AlGa2InO6 in R3, R3-ordered, unlike-pair fraction 46%; MACE-MPA-0 (machine-learned potential); configurational energy relative to the ordered R3 structure containing 100% unlike pairs 31.27 meV/atom